Calculations on orthorhombic PbSnIn$_2$Au$_8$Sb$_4$ (Cmmm, #65) with WC (remark: doubtful: it includes the strain energy of another functional's geometry) yield an Au$_4$InSnSb$_2$–Au$_4$InPbSb$_2$ mixing energy (I4/mmm endmembers as reference) of -2.467 meV per atom.